Calculated properties

TASK run on Al4BPAs4 (space group Imm2) finished: mean electron effective mass = 0.33 electron masses
rSCAN run on ZrTiPd2Si2 (space group P-4m2) (remark: doubtful) finished: mean electron effective mass = 0.87 electron masses
PBEsol run on Ba2SrZr2HfO9 (space group P-3m1) finished: mean electron effective mass = 0.48 electron masses
HSE06 run on MgZrIrAl (space group F-43m) finished: mean electron effective mass = 1.14 electron masses
mBJ run on BaAgPS4 (space group I-4) finished: mean electron effective mass = 3.58 electron masses
r²SCAN+rVV10 run on C6H9N5Pd (space group P-1), at 8 GPa (remark: doubtful) finished: mean electron effective mass = 3.76 electron masses
PBEsol run on Li4Nb4SO7 (space group Cm), +0.75% biaxial strain in the (001) plane finished: mean electron effective mass = 2.26 electron masses
LDA run on La4SnPbO10 (space group P2/m), +1.5% uniaxial strain along [010] finished: mean electron effective mass = 0.35 electron masses
HSE06+D3(BJ) run on C4H10Se (space group P1) finished: mean electron effective mass = 0.98 electron masses
GLLB-SC run on Sc2Ga4AlInO12 (space group C2), +1% uniaxial strain along [100] (remark: doubtful: the differences between the cells may be largely numerical noise or rounding) finished: mean electron effective mass = 0.40 electron masses
OFR2 run on LiH3NI (space group P21) finished: mean electron effective mass = 0.40 electron masses
r²SCAN run on SnSi5Ge6 (space group C222) finished: mean electron effective mass = 0.28 electron masses
PBEsol run on Rb2PbTe2 (space group Ibam), +1.5% biaxial strain in the (001) plane, other dimensions held finished: mean electron effective mass = 0.91 electron masses
rVV10 run on perfluoropentacene (space group P21/c), -3% biaxial strain in the (010) plane finished: mean electron effective mass = 2.33 electron masses
PBEsol run on SrAg2SeTe (space group P3m1) (remark: doubtful: the gap is so narrow that the bands may be inverted) finished: mean electron effective mass = 0.07 electron masses
HSE06 run on Zn3SSe2 (space group P3m1) finished: mean electron effective mass = 0.16 electron masses
r²SCAN+rVV10 run on CuP2MoSe6 (space group C2/c) finished: mean electron effective mass = 1.19 electron masses
mBEEF run on AlSbSiS (space group P3m1) finished: mean electron effective mass = 0.51 electron masses
WC run on LuZn2SbO6 (space group R3) finished: mean electron effective mass = 0.27 electron masses
PBEsol+D3 run on In2Ga2GeO8 (space group C2/m), -2% biaxial strain in the (001) plane finished: mean electron effective mass = 0.24 electron masses
rVV10 run on C8H18N4O6 (space group P21/c), at 2 GPa (remark: doubtful) finished: mean electron effective mass = 4.14 electron masses
r²SCAN run on LaLuSc2Se6 (space group P3m1) (remark: doubtful: the cell's symmetry or starting geometry may have kept it from a lower structure) finished: mean electron effective mass = 0.50 electron masses
r²SCAN+D3(BJ) run on C5H4N2O3Se2 (space group P-1), on the lattice of C5H4N2O3S2 finished: mean electron effective mass = 2.24 electron masses
PBEsol run on Sc6WO12 (space group R-3), +1% uniaxial strain along [1-100] (remark: doubtful) finished: mean electron effective mass = 4.06 electron masses